Relaxed structures from a DFT study of Sn on Al's site in Al4Sb3As (P-43m)

They can include metastable forms and reference structures, such as a clean host or a free molecule. Learned potentials proposed many of the starting structures, and made any amorphous part.

A periodic cell (Al23As6Sb18Sn, charge +1), relaxed in r2SCAN+rVV10:
48
Lattice="-6.0351 -6.0351 6.0351 -6.0351 6.0351 6.0351 -6.0351 0 -12.0703" pbc="T T T"
Al -7.511 1.405 -7.451
Sb -8.96 -2.937 -6.143
As -6.022 0.007 -6.024
Sb -9.058 3.016 -6.031
Sn -10.594 -4.549 -4.558
Al -7.45 -1.427 -4.561
Al -10.623 1.444 -4.588
Al -4.58 1.454 -4.579
Sb -9.051 0.004 -3.022
Sb -3.023 -0.014 -3.024
Sb -12.066 3.02 -3.026
Sb -6.029 3.013 -3.01
Sb -12.178 -2.932 -2.928
Al -13.478 1.404 -1.478
Al -10.588 -1.426 -1.418
Al -4.59 -1.442 -1.441
Al -7.478 1.445 -1.446
Al -10.646 4.557 -1.41
Sb -9.047 -3.022 0.009
As -12.049 0.01 0.011
As -6.036 0.001 -0.004
Sb -9.042 3.01 0.006
Al -13.475 -1.478 1.413
Al -7.479 -1.439 1.441
Al -4.602 1.452 1.437
Al -7.479 4.591 1.443
Al -10.605 1.452 1.461
Sb -6.041 -3.017 3.007
Sb -9.048 -0.01 3.019
Sb -3.027 0.005 3.003
Sb -12.058 3.015 3.02
Sb -6.045 3.013 3.009
Sb -15 -0.096 3.097
Al -7.511 -4.566 4.558
Al -10.624 -1.441 4.587
Al -4.625 -1.42 4.56
Al -7.486 1.448 4.582
Al -13.48 1.471 4.621
Al -4.574 4.562 4.561
Sb -9.066 -3.022 6.029
As -12.06 -0.003 6.045
As -6.036 0.014 6.033
Sb -9.06 3.01 6.024
As -6.095 5.981 5.975
Al -7.513 -1.422 7.437
Al -10.626 1.455 7.478
Al -7.512 4.562 7.491
Sb -9.061 0.001 9.044

A periodic cell (Al23As6Sb18Sn, charge -1), relaxed in r2SCAN+rVV10 with forces of up to 0.16 eV/Å left:
48
Lattice="-6.0351 -6.0351 6.0351 -6.0351 6.0351 6.0351 -6.0351 0 -12.0703" pbc="T T T"
Al -10.575 -1.428 -7.474
Al -7.478 1.491 -7.498
As -5.993 0.093 -6.068
Sb -8.911 -2.868 -6.027
As -12.056 -0.011 -6.025
Sb -9.057 3.015 -6.015
Sn -10.796 -4.594 -4.735
Al -7.375 -1.349 -4.577
Al -10.619 1.442 -4.573
Al -13.499 -1.421 -4.548
Sb -3.072 -0.009 -3.082
Sb -6.037 -2.996 -2.996
Sb -15.089 0.012 -2.979
Sb -9.038 0.005 -3.011
Sb -12.068 3.021 -3.017
Sb -12.062 -2.848 -2.857
Al -7.478 1.466 -1.455
Al -10.617 4.629 -1.466
Al -4.575 -1.453 -1.442
Al -13.503 1.481 -1.407
Al -10.577 -1.359 -1.331
Sb -8.992 -2.989 0.022
As -6.024 -0.002 -0.029
Sb -9.074 3.018 -0.022
As -12.064 0.071 0.07
Al -10.616 -4.52 1.412
Al -4.572 1.409 1.396
Al -13.523 -1.414 1.46
Al -7.432 -1.43 1.48
Al -10.616 1.494 1.495
Al -7.498 4.546 1.453
Sb -12.064 -2.993 3.02
Sb -9.044 -0.001 3.029
Sb -2.988 -0.001 2.985
Sb -6.041 2.928 2.957
Sb -6.019 -3.028 3.062
Sb -15.042 0.052 3.06
Al -7.531 -4.657 4.529
Al -4.593 4.475 4.499
Al -10.585 -1.467 4.617
Al -7.47 1.432 4.608
Al -13.47 1.451 4.631
As -6.304 5.673 5.739
Sb -8.996 -3.033 6.05
Sb -9.131 2.925 6.037
As -12.069 -0.062 6.072
Al -7.565 4.473 7.45
Al -10.668 1.387 7.517

A periodic cell (Al23As6Sb18Sn, atomic moments summing to 0.4 μB), relaxed in r2SCAN+rVV10 with forces of up to 0.17 eV/Å left:
48
Lattice="-6.0351 -6.0351 6.0351 -6.0351 6.0351 6.0351 -6.0351 0 -12.0703" pbc="T T T"
Al -7.501 1.429 -7.482
Sb -8.934 -2.899 -6.121
As -6.017 0.035 -6.048
Sb -9.062 3.011 -6.04
Sn -10.646 -4.567 -4.612
Al -7.424 -1.405 -4.572
Al -10.625 1.437 -4.595
Al -4.582 1.469 -4.607
Sb -3.045 -0.022 -3.06
Sb -9.049 0 -3.029
Sb -12.071 3.014 -3.035
Sb -12.145 -2.891 -2.901
Al -4.59 -1.45 -1.451
Al -13.49 1.428 -1.457
Al -7.483 1.452 -1.46
Al -10.582 -1.409 -1.396
Al -10.641 4.58 -1.44
Sb -9.027 -3.016 0.007
As -12.054 0.022 0.021
As -6.036 0 -0.024
Sb -9.062 3.008 -0.014
Al -13.493 -1.464 1.418
Al -7.465 -1.437 1.447
Al -4.591 1.431 1.409
Al -7.487 4.564 1.434
Al -10.614 1.46 1.464
Sb -12.063 -3.02 3.012
Sb -6.038 -3.028 3.016
Sb -9.051 -0.008 3.016
Sb -3.018 -0.006 2.983
Sb -12.064 3.016 3.02
Sb -6.045 2.973 2.977
Sb -14.993 -0.064 3.095
Al -7.522 -4.614 4.535
Al -4.589 4.528 4.523
Al -10.614 -1.455 4.59
Al -4.599 -1.427 4.563
Al -7.481 1.439 4.581
Al -13.472 1.459 4.622
As -6.157 5.879 5.888
Sb -9.041 -3.032 6.022
As -6.037 -0.002 6.027
Sb -9.088 2.975 6.016
As -12.063 -0.028 6.052
Al -7.498 -1.427 7.46
Al -10.64 1.429 7.484
Al -7.531 4.527 7.457
Sb -9.06 0.004 9.049

A periodic cell (Al23As6Sb18Sn, charge -1), relaxed in r2SCAN+rVV10:
48
Lattice="-6.0351 -6.0351 6.0351 -6.0351 6.0351 6.0351 -6.0351 0 -12.0703" pbc="T T T"
Al -7.524 1.408 -7.51
Sb -9.013 -2.932 -6.21
As -5.983 0.073 -6.067
Sb -9.077 3.004 -6.08
As -11.983 -5.978 -5.959
Al -7.448 -1.395 -4.698
Al -10.626 1.473 -4.585
Al -4.535 1.471 -4.596
Sn -9.551 -3.523 -3.526
Sb -6.101 -3.022 -3.014
Sb -12.232 -2.937 -2.98
Sb -9.082 -0.024 -3.043
Sb -3.021 -0.033 -3.037
Sb -12.126 3.01 -3.045
Sb -6.04 2.991 -3.041
Al -4.617 -1.461 -1.467
Al -13.526 1.407 -1.476
Al -7.51 1.427 -1.474
Al -10.727 -1.399 -1.409
Al -10.683 4.542 -1.438
Sb -9.05 -3.018 -0.056
As -6.044 0.002 -0.015
Sb -9.076 2.993 -0.006
As -12.092 0.069 0.061
Al -13.508 -1.491 1.394
Al -7.495 -1.459 1.417
Al -4.582 1.444 1.431
Al -7.486 4.544 1.445
Al -10.629 1.477 1.502
Sb -6.101 -3.049 3.012
Sb -9.076 -0.039 3.011
Sb -3.026 -0.048 2.961
Sb -6.046 2.976 3.006
Sb -15.03 -0.176 3.084
Al -4.664 -1.419 4.53
Al -7.436 -4.723 4.62
Al -10.627 -1.493 4.592
Al -13.468 1.319 4.64
Al -7.52 1.436 4.567
Al -4.699 4.599 4.62
Sb -9.037 -3.072 5.986
As -6.054 0.028 6.021
Sb -9.088 3.001 6.019
As -12.007 -0.057 6.103
Al -7.533 -1.421 7.413
Al -7.452 4.608 7.36
Al -10.611 1.446 7.522
Sb -9.086 -0.049 9.063

A periodic cell (Al23As6Sb18Sn, charge -1), relaxed in r2SCAN+rVV10 with forces of up to 0.10 eV/Å left:
48
Lattice="-6.0351 -6.0351 6.0351 -6.0351 6.0351 6.0351 -6.0351 0 -12.0703" pbc="T T T"
Al -10.573 -1.457 -7.506
Al -7.495 1.466 -7.486
As -6.031 0.023 -6.072
Sb -8.995 -2.961 -6.023
Sb -9.081 2.997 -6.019
Sn -10.843 -4.639 -4.608
Al -13.504 -1.444 -4.583
Al -7.448 -1.421 -4.586
Al -10.64 1.427 -4.576
Al -4.596 1.448 -4.636
Sb -3.054 -0.04 -3.108
Sb -6.052 -3.017 -3.003
Sb -9.051 -0.004 -3.017
Sb -12.091 3.002 -3.022
Sb -12.121 -2.803 -2.803
Al -4.573 -1.475 -1.477
Al -7.476 1.445 -1.472
Al -10.622 4.58 -1.465
Al -13.535 1.448 -1.417
Al -10.595 -1.351 -1.331
As -6.025 -0.036 -0.057
Sb -9.03 -3.023 0.003
Sb -9.067 2.988 -0.022
As -12.072 0.066 0.078
Al -13.52 -1.451 1.449
Al -7.459 -1.459 1.439
Al -4.558 1.367 1.364
Al -7.475 4.527 1.424
Al -10.622 1.481 1.499
Sb -6.02 2.894 2.913
Sb -12.053 -3.032 3.002
Sb -6.017 -3.029 3.006
Sb -9.041 -0.02 3.008
Sb -2.967 -0.025 2.961
Sb -15.007 -0.019 3.087
Al -7.513 -4.67 4.476
Al -4.586 4.455 4.453
Al -10.58 -1.49 4.587
Al -13.476 1.429 4.626
Al -7.456 1.411 4.567
As -6.262 5.683 5.677
Sb -8.99 -3.071 6.01
As -6.015 -0.033 6.017
Sb -9.096 2.929 5.993
As -12.044 -0.065 6.053
Al -7.527 4.479 7.4
Al -10.636 1.404 7.479
Sb -9.055 -0.004 9.041

A periodic cell (Al47As12Sb36Sn, charge +1), relaxed in r2SCAN+rVV10:
96
Lattice="6.0351 12.0703 6.0351 6.0351 6.0351 -12.0703 -6.0351 12.0703 -6.0351" pbc="T T T"
Al 1.413 16.623 -13.482
As 0 12.072 -12.07
Sb 3.025 15.084 -12.059
As -0.002 18.103 -12.054
Sb 3.014 21.121 -12.058
Al 4.554 10.656 -10.657
Al 1.447 13.514 -10.624
Al -1.455 16.647 -10.619
Al 4.59 16.663 -10.616
Al 1.447 19.553 -10.608
Al 4.59 22.697 -10.618
Sb 0.011 15.092 -9.056
Sb 6.033 15.092 -9.051
Sb 3.02 18.107 -9.05
Sb 6.033 21.123 -9.054
Sb 3.017 24.14 -9.053
Sb 6.033 27.147 -9.055
Sb 5.938 9.139 -8.965
Sb 3.014 12.079 -9.044
Al 4.554 7.447 -7.451
Al 1.451 10.612 -7.491
Al -1.415 13.482 -7.516
Al 4.59 13.525 -7.48
Al 1.456 16.658 -7.48
Al 7.477 16.662 -7.48
Al 4.588 19.556 -7.483
Al 1.45 22.695 -7.482
Al 7.474 22.697 -7.488
Al 4.581 25.583 -7.48
Al 7.508 10.658 -7.446
Sb -2.929 15.175 -6.133
As 0 6.037 -6.035
Sb 3.015 9.057 -6.025
As 0.016 12.068 -6.037
As 6.03 12.08 -6.021
Sb 3.021 15.091 -6.034
Sb 9.041 15.08 -6.045
As 0.014 18.115 -6.04
As 6.031 18.105 -6.035
Sb 3.019 21.126 -6.039
Sb 9.039 21.124 -6.038
Al 1.446 7.479 -4.588
Al -1.412 10.589 -4.622
Al 4.59 10.623 -4.579
Sn -4.559 13.54 -4.559
Al 1.462 13.518 -4.588
Al 7.482 13.523 -4.576
Al 10.591 16.627 -4.567
Al -1.411 16.693 -4.562
Al 4.588 16.66 -4.585
Al 1.459 19.558 -4.588
Al 7.471 19.553 -4.589
Al 4.591 22.69 -4.596
Sb 3.027 6.044 -3.021
Sb 0.011 9.05 -3.01
Sb 6.037 9.055 -3.014
Sb 3.021 12.071 -3.015
Sb 0.012 15.086 -3.021
Sb 6.031 15.091 -3.016
Sb 3.017 18.105 -3.019
Sb 9.039 18.104 -3.02
Sb -0.01 21.115 -3.029
Sb 6.031 21.123 -3.02
Sb 3.015 24.139 -3.031
Sb -2.928 11.97 -2.928
Al 1.413 4.621 -1.481
Al -1.457 7.485 -1.457
Al 4.59 19.547 -1.454
Al 1.468 22.662 -1.479
Al 4.591 7.489 -1.445
Al 1.455 10.628 -1.445
Al -1.413 13.547 -1.413
Al 4.588 13.521 -1.447
Al 1.453 16.662 -1.445
Al 7.475 16.655 -1.444
Al -1.445 19.552 -1.445
As -0.001 6.049 -0.001
Sb 3.02 9.056 -0.002
As 0.012 12.068 0.012
As 6.035 12.07 -0.004
Sb 3.016 15.088 -0.002
Sb 9.05 15.088 -0.004
As -0.001 18.103 -0.001
Sb 3.016 21.112 -0.003
Al 1.448 7.498 1.448
Al 4.59 10.626 1.442
Al 7.481 13.518 1.437
Al 4.582 16.662 1.439
Al 1.447 19.543 1.448
Al 1.453 13.524 1.454
Sb 3.014 6.044 3.014
Sb 3.013 12.06 3.013
Sb 6.033 15.089 3.003
Sb 3.016 18.101 3.016
Al 4.558 13.543 4.558
As 5.97 12.004 5.97

A periodic cell (Al47As12Sb36Sn, atomic moments summing to 0.4 μB), relaxed in r2SCAN+rVV10:
96
Lattice="6.0351 12.0703 6.0351 6.0351 6.0351 -12.0703 -6.0351 12.0703 -6.0351" pbc="T T T"
Sb 0.001 15.094 -15.095
Al 1.442 16.654 -13.508
Sb 3.038 9.044 -12.071
As 0.016 12.072 -12.073
Sb -3.009 15.088 -12.072
Sb 3.029 15.094 -12.071
As 0.004 18.108 -12.064
Sb 3.027 21.132 -12.054
Al 4.575 10.648 -10.626
Al 1.457 13.526 -10.634
Al -1.447 16.658 -10.622
Al 4.597 16.665 -10.624
Al 1.454 19.558 -10.618
Al 4.597 22.703 -10.611
Sb 3.03 6.032 -9.061
Sb 0.007 9.054 -9.054
Sb 3.012 12.089 -9.05
Sb 0.014 15.091 -9.066
Sb 6.034 15.086 -9.056
Sb 3.029 18.112 -9.057
Sb 0.009 21.131 -9.053
Sb 6.048 21.129 -9.054
Sb -3.017 12.068 -9.05
Sb 3.022 24.15 -9.048
Sb 5.974 9.181 -8.925
Al 4.576 7.476 -7.462
Al 1.454 10.623 -7.488
Al -1.422 13.511 -7.499
Al 4.59 13.525 -7.478
Al 1.462 16.656 -7.494
Al 7.475 16.657 -7.486
Al 4.6 19.56 -7.487
Al 1.457 22.699 -7.482
Al 7.498 22.69 -7.479
Al 4.599 25.589 -7.482
Al 7.509 10.683 -7.419
Sb 9.012 15.047 -6.055
Sb -2.888 15.213 -6.101
As 0.041 18.126 -6.057
As 0.006 6.038 -6.027
Sb -3.014 9.055 -6.04
Sb 3.011 9.057 -6.027
As 0.012 12.072 -6.037
As 6.02 12.094 -6
Sb 3.023 15.094 -6.031
As 6.04 18.11 -6.034
Sb 3.041 21.14 -6.042
Al 1.444 7.491 -4.584
Al -1.432 10.619 -4.599
Al 4.583 10.623 -4.58
Sn -4.616 13.526 -4.616
Al 1.458 13.521 -4.586
Al 7.463 13.522 -4.561
Al 10.568 16.594 -4.608
Al -1.38 16.717 -4.567
Al 4.595 16.664 -4.586
Al 1.481 19.555 -4.615
Al 7.491 19.555 -4.588
Al 4.603 22.703 -4.588
Sb -0.011 21.082 -3.067
Sb 0.006 3.008 -3.006
Sb -3.008 6.033 -3.019
Sb 3.027 6.053 -3.028
Sb 0.005 9.059 -3.013
Sb 3.021 12.076 -3.011
Sb 0.023 15.098 -3.015
Sb 6.035 15.106 -3.001
Sb 3.029 18.114 -3.02
Sb -2.928 12.031 -2.932
Al 1.45 4.612 -1.466
Al -1.445 7.486 -1.451
Al 4.599 7.49 -1.45
Al 1.441 22.626 -1.511
Al 1.452 10.629 -1.445
Al 4.591 13.525 -1.442
Al -1.41 13.55 -1.416
Al 1.466 16.668 -1.444
Al 7.492 16.669 -1.439
Al -1.442 19.547 -1.45
Al 4.598 19.554 -1.445
As 0.005 6.039 -0.001
Sb 3.02 9.051 -0.008
As 0.014 12.075 0.008
As 6.043 12.076 -0.001
Sb 3.026 15.093 0.006
As 0.01 18.107 0.003
Al 1.453 7.488 1.447
Al 4.591 10.622 1.432
Al 1.45 13.522 1.442
Al 7.491 13.521 1.447
Al 1.457 19.554 1.45
Al 4.6 16.655 1.453
Sb 3.02 6.041 3.015
Sb 2.992 12.049 2.983
Al 4.543 13.49 4.536
As 5.882 11.886 5.87

A periodic cell (Al23As6Sb18Sn, charge +1), relaxed in HSE06:
48
Lattice="-6.0351 -6.0351 6.0351 -6.0351 6.0351 6.0351 -6.0351 0 -12.0703" pbc="T T T"
Al -7.514 1.408 -7.454
Sb -8.96 -2.937 -6.143
As -6.022 0.007 -6.024
Sb -9.058 3.017 -6.031
Sn -10.59 -4.546 -4.555
Al -7.454 -1.43 -4.557
Al -10.619 1.446 -4.584
Al -4.576 1.456 -4.575
Sb -9.051 0.004 -3.022
Sb -3.023 -0.013 -3.024
Sb -12.066 3.02 -3.026
Sb -6.029 3.013 -3.01
Sb -12.177 -2.932 -2.928
Al -13.481 1.407 -1.481
Al -10.584 -1.429 -1.422
Al -4.587 -1.445 -1.444
Al -7.482 1.447 -1.449
Al -10.643 4.554 -1.414
Sb -9.047 -3.021 0.009
As -12.049 0.01 0.011
As -6.036 0.001 -0.004
Sb -9.042 3.011 0.006
Al -13.479 -1.481 1.417
Al -7.482 -1.442 1.445
Al -4.599 1.455 1.441
Al -7.482 4.588 1.447
Al -10.602 1.454 1.465
Sb -6.041 -3.017 3.007
Sb -9.048 -0.009 3.019
Sb -3.028 0.005 3.003
Sb -12.058 3.015 3.02
Sb -6.045 3.013 3.009
Sb -15 -0.096 3.097
Al -7.514 -4.564 4.555
Al -10.62 -1.444 4.583
Al -4.622 -1.423 4.556
Al -13.483 1.474 4.618
Al -7.489 1.451 4.578
Al -4.571 4.559 4.557
Sb -9.066 -3.021 6.029
As -12.06 -0.003 6.045
As -6.036 0.014 6.033
Sb -9.06 3.011 6.024
As -6.095 5.98 5.975
Al -7.516 -1.425 7.441
Al -10.622 1.458 7.482
Al -7.515 4.559 7.495
Sb -9.061 0.002 9.045

A periodic cell (Al23As6Sb18Sn, net moment 1 μB), relaxed in HSE06 with forces of up to 0.12 eV/Å left:
48
Lattice="-6.0351 -6.0351 6.0351 -6.0351 6.0351 6.0351 -6.0351 0 -12.0703" pbc="T T T"
Al -7.505 1.432 -7.486
Sb -8.934 -2.898 -6.121
As -6.017 0.035 -6.048
Sb -9.062 3.011 -6.04
Sn -10.643 -4.564 -4.608
Al -7.427 -1.408 -4.569
Al -10.622 1.44 -4.592
Al -4.579 1.472 -4.604
Sb -3.045 -0.021 -3.06
Sb -9.049 0.001 -3.029
Sb -12.071 3.014 -3.035
Sb -12.144 -2.891 -2.901
Al -4.587 -1.453 -1.455
Al -13.494 1.43 -1.46
Al -7.487 1.455 -1.463
Al -10.579 -1.412 -1.4
Al -10.637 4.577 -1.444
Sb -9.026 -3.016 0.007
As -12.054 0.022 0.021
As -6.036 0 -0.024
Sb -9.062 3.008 -0.014
Al -13.496 -1.467 1.422
Al -4.588 1.433 1.413
Al -7.491 4.561 1.438
Al -7.469 -1.44 1.451
Al -10.61 1.463 1.467
Sb -12.063 -3.02 3.012
Sb -6.038 -3.028 3.016
Sb -9.051 -0.008 3.016
Sb -3.018 -0.006 2.983
Sb -12.064 3.016 3.02
Sb -6.045 2.974 2.977
Sb -14.993 -0.063 3.095
Al -7.526 -4.611 4.531
Al -4.586 4.525 4.519
Al -10.611 -1.459 4.586
Al -4.596 -1.43 4.559
Al -7.484 1.442 4.578
Al -13.475 1.461 4.618
As -6.157 5.879 5.888
Sb -9.041 -3.032 6.022
As -6.037 -0.002 6.027
Sb -9.088 2.976 6.016
As -12.063 -0.029 6.052
Al -7.502 -1.43 7.464
Al -10.636 1.431 7.487
Al -7.535 4.524 7.461
Sb -9.06 0.005 9.049

A periodic cell (Al23As6Sb18Sn, charge -1), relaxed in HSE06:
48
Lattice="-6.0351 -6.0351 6.0351 -6.0351 6.0351 6.0351 -6.0351 0 -12.0703" pbc="T T T"
Al -10.571 -1.43 -7.477
Al -7.478 1.492 -7.495
As -5.991 0.084 -6.064
Sb -8.898 -2.859 -6.037
As -12.055 -0.008 -6.023
Sb -9.057 3.021 -6.021
Sn -10.781 -4.586 -4.73
Al -7.382 -1.355 -4.57
Al -10.61 1.449 -4.572
Al -4.575 1.508 -4.62
Al -13.502 -1.427 -4.542
Sb -3.072 -0.008 -3.078
Sb -6.032 -2.998 -2.995
Sb -15.092 0.009 -2.978
Sb -9.034 0.012 -3.008
Sb -12.064 3.021 -3.022
Sb -12.066 -2.844 -2.848
Al -7.48 1.469 -1.455
Al -10.611 4.619 -1.466
Al -4.571 -1.456 -1.446
Al -13.504 1.484 -1.417
Al -10.578 -1.359 -1.342
Sb -8.999 -2.987 0.02
As -6.025 -0.006 -0.025
Sb -9.07 3.018 -0.011
As -12.067 0.067 0.068
Al -4.567 1.411 1.399
Al -13.525 -1.42 1.468
Al -7.442 -1.437 1.483
Al -10.614 1.488 1.497
Al -7.498 4.553 1.456
Sb -12.058 -2.999 3.02
Sb -9.042 0.001 3.032
Sb -2.989 0.003 2.988
Sb -6.04 2.93 2.95
Sb -6.019 -3.027 3.062
Sb -15.038 0.042 3.067
Al -7.536 -4.657 4.526
Al -4.603 4.473 4.496
Al -10.587 -1.465 4.61
Al -7.472 1.438 4.603
Al -13.48 1.454 4.623
As -6.323 5.66 5.729
Sb -9.001 -3.03 6.044
Sb -9.129 2.928 6.037
As -12.067 -0.051 6.071
Al -10.659 1.394 7.521
Al -7.57 4.47 7.452

A periodic cell (Al23As6Sb18Sn, net moment 1 μB), relaxed in HSE06 with forces of up to 0.11 eV/Å left:
48
Lattice="-6.0351 -6.0351 6.0351 -6.0351 6.0351 6.0351 -6.0351 0 -12.0703" pbc="T T T"
Al -7.5 1.456 -7.477
Sb -8.93 -2.891 -6.091
As -12.063 0.007 -6.029
As -6.013 0.046 -6.045
Sb -9.059 3.026 -6.025
Sn -10.662 -4.565 -4.615
Al -7.422 -1.391 -4.557
Al -10.613 1.454 -4.576
Al -4.577 1.48 -4.598
Sb -3.048 -0.008 -3.052
Sb -6.031 -3.011 -3.005
Sb -15.096 0.007 -2.999
Sb -9.043 0.012 -3.014
Sb -12.068 3.025 -3.026
Sb -12.121 -2.88 -2.884
Al -4.581 -1.452 -1.45
Al -7.481 1.46 -1.451
Al -10.576 -1.39 -1.381
Al -13.497 1.449 -1.45
Al -10.628 4.586 -1.44
Sb -9.023 -3.004 0.018
As -12.059 0.039 0.039
As -6.027 -0.001 -0.013
Sb -9.059 3.014 -0.004
Al -13.501 -1.45 1.447
Al -4.576 1.435 1.419
Al -7.464 -1.437 1.466
Al -10.607 1.471 1.483
Al -7.494 4.57 1.45
Sb -12.06 -3.013 3.023
Sb -6.031 -3.019 3.034
Sb -9.045 -0.001 3.027
Sb -3.006 0.005 2.996
Sb -6.043 2.969 2.975
Sb -15.001 -0.033 3.104
Al -7.527 -4.608 4.536
Al -4.595 4.517 4.524
Al -10.603 -1.454 4.595
Al -4.581 -1.424 4.572
Al -7.482 1.447 4.589
Al -13.475 1.468 4.631
As -6.197 5.842 5.861
Sb -9.03 -3.021 6.035
Sb -9.095 2.972 6.029
As -12.059 -0.025 6.064
Al -7.492 -1.423 7.488
Al -10.637 1.431 7.506
Al -7.541 4.52 7.467

A periodic cell (Al23As6Sb18Sn, charge +1), relaxed in DD-RSH-CAM:
48
Lattice="-6.0351 -6.0351 6.0351 -6.0351 6.0351 6.0351 -6.0351 0 -12.0703" pbc="T T T"
Al -7.513 1.407 -7.453
Sb -8.96 -2.937 -6.143
As -6.022 0.007 -6.024
Sb -9.058 3.017 -6.031
Sn -10.591 -4.547 -4.556
Al -7.453 -1.429 -4.558
Al -10.62 1.446 -4.585
Al -4.577 1.456 -4.576
Sb -9.051 0.004 -3.022
Sb -3.023 -0.013 -3.024
Sb -12.066 3.02 -3.026
Sb -6.029 3.013 -3.01
Sb -12.177 -2.932 -2.928
Al -13.48 1.406 -1.48
Al -10.585 -1.428 -1.421
Al -4.588 -1.444 -1.443
Al -7.481 1.446 -1.448
Al -10.644 4.555 -1.413
Sb -9.047 -3.021 0.009
As -12.049 0.01 0.011
As -6.036 0.001 -0.004
Sb -9.042 3.011 0.006
Al -13.478 -1.48 1.416
Al -7.482 -1.442 1.444
Al -4.6 1.454 1.44
Al -7.481 4.588 1.446
Al -10.603 1.454 1.464
Sb -6.041 -3.017 3.007
Sb -9.048 -0.009 3.019
Sb -3.028 0.005 3.003
Sb -12.058 3.015 3.02
Sb -6.045 3.013 3.009
Sb -15 -0.096 3.097
Al -7.514 -4.565 4.556
Al -10.621 -1.443 4.584
Al -4.623 -1.422 4.557
Al -13.482 1.473 4.619
Al -7.489 1.45 4.579
Al -4.572 4.559 4.558
Sb -9.066 -3.021 6.029
As -12.06 -0.003 6.045
As -6.036 0.014 6.033
Sb -9.06 3.011 6.024
As -6.095 5.98 5.975
Al -7.515 -1.424 7.44
Al -10.623 1.457 7.481
Al -7.515 4.56 7.494
Sb -9.061 0.002 9.044

A periodic cell (Al23As6Sb18Sn, net moment 1 μB), relaxed in DD-RSH-CAM:
48
Lattice="-6.0351 -6.0351 6.0351 -6.0351 6.0351 6.0351 -6.0351 0 -12.0703" pbc="T T T"
Al -7.504 1.431 -7.485
Sb -8.934 -2.898 -6.121
As -6.017 0.035 -6.048
Sb -9.062 3.011 -6.04
Sn -10.644 -4.565 -4.609
Al -7.426 -1.407 -4.57
Al -10.623 1.439 -4.592
Al -4.58 1.471 -4.604
Sb -3.045 -0.021 -3.06
Sb -9.049 0.001 -3.029
Sb -12.071 3.014 -3.035
Sb -12.144 -2.891 -2.901
Al -4.587 -1.453 -1.454
Al -13.493 1.429 -1.46
Al -7.486 1.454 -1.463
Al -10.579 -1.411 -1.399
Al -10.638 4.578 -1.443
Sb -9.026 -3.016 0.007
As -12.054 0.022 0.021
As -6.036 0 -0.024
Sb -9.062 3.008 -0.014
Al -13.496 -1.466 1.421
Al -4.588 1.433 1.412
Al -7.49 4.562 1.437
Al -7.468 -1.44 1.45
Al -10.611 1.462 1.467
Sb -12.063 -3.02 3.012
Sb -6.038 -3.028 3.016
Sb -9.051 -0.008 3.016
Sb -3.017 -0.006 2.983
Sb -12.064 3.016 3.02
Sb -6.045 2.974 2.977
Sb -14.993 -0.063 3.095
Al -7.525 -4.612 4.532
Al -4.587 4.526 4.52
Al -10.611 -1.458 4.587
Al -4.597 -1.43 4.56
Al -7.484 1.441 4.579
Al -13.475 1.46 4.619
As -6.157 5.879 5.888
Sb -9.041 -3.032 6.022
As -6.037 -0.002 6.027
Sb -9.088 2.976 6.016
As -12.063 -0.029 6.052
Al -7.501 -1.43 7.463
Al -10.637 1.43 7.487
Al -7.534 4.525 7.46
Sb -9.06 0.005 9.049

A periodic cell (Al23As6Sb18Sn, charge -1), relaxed in DD-RSH-CAM with forces of up to 0.13 eV/Å left:
48
Lattice="-6.0351 -6.0351 6.0351 -6.0351 6.0351 6.0351 -6.0351 0 -12.0703" pbc="T T T"
Al -10.572 -1.43 -7.477
Al -7.481 1.493 -7.501
As -5.993 0.093 -6.068
Sb -8.911 -2.867 -6.027
As -12.056 -0.011 -6.025
Sb -9.057 3.016 -6.015
Sn -10.793 -4.592 -4.732
Al -7.378 -1.351 -4.574
Al -10.617 1.444 -4.57
Al -13.502 -1.424 -4.545
Sb -3.072 -0.008 -3.082
Sb -6.036 -2.996 -2.996
Sb -15.089 0.013 -2.979
Sb -9.038 0.005 -3.011
Sb -12.068 3.021 -3.017
Sb -12.062 -2.848 -2.857
Al -7.481 1.468 -1.458
Al -10.614 4.626 -1.469
Al -4.573 -1.455 -1.445
Al -13.505 1.483 -1.41
Al -10.574 -1.361 -1.334
Sb -8.992 -2.988 0.022
As -6.024 -0.002 -0.029
Sb -9.074 3.018 -0.023
As -12.064 0.071 0.07
Al -10.614 -4.518 1.415
Al -4.569 1.411 1.399
Al -13.526 -1.417 1.463
Al -7.435 -1.432 1.482
Al -10.613 1.496 1.498
Al -7.5 4.544 1.456
Sb -12.064 -2.993 3.02
Sb -9.044 -0.001 3.029
Sb -2.988 0 2.985
Sb -6.041 2.928 2.957
Sb -6.019 -3.028 3.063
Sb -15.042 0.052 3.06
Al -7.534 -4.655 4.527
Al -4.59 4.473 4.497
Al -10.582 -1.469 4.614
Al -7.473 1.434 4.605
Al -13.473 1.453 4.628
As -6.304 5.673 5.739
Sb -8.996 -3.032 6.049
Sb -9.131 2.926 6.037
As -12.069 -0.062 6.072
Al -10.665 1.389 7.52
Al -7.568 4.47 7.453
